Sn$_{4}$AsSe$_{6}$ (Cc, #9)
functional: r²SCAN+rVV10
states at the Fermi level per eV per atom of its element (Sn 5s): 0.26
states at the Fermi level per eV per atom of its element (Sn 5p): 0.14
states at the Fermi level per eV per atom of its element (As 4s): 0.034
states at the Fermi level per eV per atom of its element (As 4p): 0.066
states at the Fermi level per eV per atom of its element (Se 4p): 0.42

Pt$_{3}$Cu$_{4}$ (R3, #146)
functional: DFT (r2SCAN)
mean Bader basin volume (Pt): 16.8 Å³
mean Bader basin volume (Cu): 10.8 Å³

LaMg$_{3}$Al$_{2}$ (Immm, #71)
functional: DFT (r2SCAN)
permittivity at 633 nm (ε1): -6.8
permittivity at 633 nm (ε2): 35

RbH$_{3}$Te (Pnnm, #58)
functional: DFT (r2SCAN)
mean electron mass: 0.31 electron masses